DFT results

Crystal, Symmetry, System, Functional, Magnetization M [μB per atom]
Ce2Se2BrCl, P-4m2, 1 + 1 superlattice, PBEsol+U, 0.33
CsTbS2, R-3m, -, B1WC, 1.50